Calculated properties

According to r2SCAN with semicore states, a Zn atom (bonded to 5 O at 1.95 to 2.44 Å) in amorphous InGaZnO_x (In/Ga/Zn molar ratio 2/1/1) (defect-free, quenched sample 2) (remark: such values missed their lab check; a learned potential made the glass; the sign means little, as η is near 1) has a ⁶⁷Zn NMR quadrupolar coupling parameter C_Q of 27.6 MHz.
According to DFT (PBEsol), anatase TiO2 with 1 Be for Ti and 2 Sb for Ti in 8 formula units (lowest arrangement found, stress-free, space group P1) (remark: not checked against measurements) has a lowest zone-center optical phonon frequency of the 24-atom cell without LO-TO splitting of 61 1/cm and a frequency of the hardest optical Γ mode in the 24-atom cell with no LO-TO correction of 944 1/cm.
At the DFT-LDA level, a (110) superlattice of rutile TiO2 and SnO2 (3 and 1 cation planes in turn, stress-free, space group P1, the ideal rutile cell's axes a ≤ b) (remark: not checked against measurements; the rutile cell can't hold a distortion that may lower it; the cell is polar, so this may be a frozen ferroelectric's response; undoped rutile TiO2 comes out much too soft) shows a polarization estimated from nominal ionic charges of 5.7 μC cm⁻².
At the r2SCAN+rVV10 level, a free-standing (011) film of 8 cation layers cut from polar orthorhombic (Pca21) ZrO2 (polar axis c, in-plane lattice relaxed, with areas as cut, with 1 × (OH⁻ added on the positive face and H⁺ added on the negative face) per 38 Å² cell) (remark: not checked against measurements) shows a ratio of mid-film to bulk polar displacement along the bulk polar direction of 114 %, a magnitude of the cation off-centring relative to the anions, parallel to the surface, at the centre of the film of 0.238 Å and a polar cation shift u⊥ w.r.t. anions (film center, toward the + face) of 0.229 Å.
At the DD-PBE0 on HSE06 geometries level, an interstitial Ti atom in 4H-silicon carbide (4H polytype, charge +2, spin 1, about C3v symmetry, nucleus: Ti with 6 C at 2.09 to 2.34 Å and 6 Si at 2.22 to 2.53 Å, part of the defect and with the most spin) shows a net spin within the atom's Voronoi cell of 1.096 electrons.
At the rev-vdW-DF2 level, the reaction Ru(C2H5)Cp(CO)2* → Ru(C2H4)Cp(CO)2* + H* on Ru(0001) precovered with 10.1 O per nm² (1.59 nm² cell) (remark: this method missed its lab check on clean surfaces' barriers) shows a forward activation barrier from the adsorbed reactant of 0.71 eV.
At the r2SCAN+rVV10//rev-vdW-DF2 level, the reaction Ir(Me-amd)* + H* → Ir* + HMe-amd* on Al/Ir-terminated IrAl(110) (HMe-amd: N,N'-dimethylacetamidine, Me-amd: N,N'-dimethylacetamidinate) (remark: the same calculation in rev-vdW-DF2 missed its lab check) shows an activation barrier with respect to the separately adsorbed reactants of 1.51 eV.
At the HISS level, interstitial N₂ in a-InGaZnO with In:Ga:Zn = 3:2:1 (at a site beside a void where it rests at charge 0 as an N2 molecule, with N bonded to no metal, and N bonded to no metal, Fermi level at the conduction band minimum, against N2 gas) (remark: a learned potential made the glass; not checked against measurements; without dispersion; one site in one model) shows an energy of formation for charge state 0 of 1.50 eV.
At the PBE0-D3(BJ)//ωB97X-D3(BJ) level, the gas-phase reaction HfCl4 + C6H5OH → Hf(OC6H5)Cl3 + HCl (second reactant: a molecular model of a phenolic hydroxyl; surface modeled: an oxidised carbon mask, or a resist) (remark: not checked against measurements) shows a ΔH‡ (298 K, singlet path, vs. separated reactants) of 5.5 kJ mol⁻¹.
At the DFT (PBEsol) level, Pca2₁ Hf₀.₅Zr₀.₅O₂ with 3.12% Ca on cation sites, compensated by vacancies on 1.56% of O sites ((111) film at +2% biaxial strain, one quasi-random Zr16Hf15CaO63 cell, uniform polarization reversal with the polar and spacer layers swapping roles) (remark: the same calculation in r2SCAN+rVV10 missed its lab check; another path to the same state is lower; real films switch at far lower fields) shows an intrinsic coercive field from max. dE/dP along the path, forward switching of 12.7 MV/cm and a backward intrinsic coercive field (maximum-slope estimate from the switching path) of 12.2 MV/cm.
According to r2SCAN+rVV10, the reaction Ru(tmm)(CO)3 → RuC7H6O3* (in which the surface's Si-N bond parts; Ru(tmm)(CO)3 = tricarbonyl(trimethylenemethane)ruthenium) on amorphous Si2N2O with 1.7 NH2, 3.4 OH and 3.4 NH per nm² (1.18 nm² cell) (remark: its edge-sharing tetrahedra may be unusually reactive; one patch of a glass that a learned potential made; the slab has a lower form) has a d_O-Si (new bond, product state) of 1.63 Å and a d_C-N (new bond, product state) of 1.35 Å.
According to r2SCAN meta-GGA, Al substituting for Ru at the Σ3 (111)[11̄0] symmetric tilt grain boundary in RuAl with the CsCl structure (one antisite atom per 0.62 nm²) (remark: not checked against measurements) has an energy change on moving the solute from a substitutional site in bulk RuAl to the most stable segregation site of -0.53 eV.
According to r2SCAN+rVV10, Ti-alloyed polar Pca2₁ ZrO₂ with Ti on 6.25% of cation sites ((111) film at +2% biaxial strain, one quasi-random Zr30Ti2O64 cell, uniform polarization reversal with the polar and spacer layers swapping roles) has a VTS per cation of 34.25 Å3 and a theoretical band gap (at the transition state) of 3.65 eV.
At the B2GP-PLYP-D3(BJ)//ωB97X-D3(BJ) level, the gas-phase dissociative ionization e⁻ + GaMe2(OH2) → GaMe(OH2) + CH3⁺ + 2 e⁻ (remark: not checked against measurements) shows a 0 K thermochemical limit for the reaction of 11.24 eV.
At the ωB97M-V/SMD//B3LYP-D4 level, the second transition state in the aqueous cleavage of the Si-H bond of Si(GeH3)3-H (a cluster model of SiGe) by HF2⁻ (3 further explicit waters, etchant at 1 mol/L, associative path; at this point: Si-H breaks and H transfer) shows a Wiberg bond index of the Si–H bond to the leaving group of 0.33, a net atomic charge of the silicon centre from intrinsic atomic orbitals of 0.52 e and a leaving H atom charge (IAO) of -0.28 e.
According to ωB97M-V//ωB97X-D3(BJ), GeCl₄ + SiH₃ → GeCl₃ + SiH₃Cl (abstraction, gas phase) has a ΔH_rxn at 298 K of -80.8 kJ mol⁻¹, a reaction Gibbs free energy (T = 100 °C, p = 1 bar) of -88.7 kJ mol⁻¹, a reaction Gibbs free energy (T = 200 °C, p = 1 bar) of -90.7 kJ mol⁻¹, a reaction Gibbs free energy (T = 300 °C, p = 1 bar) of -92.6 kJ mol⁻¹ and a reaction Gibbs free energy (T = 400 °C, p = 1 bar) of -94.5 kJ mol⁻¹.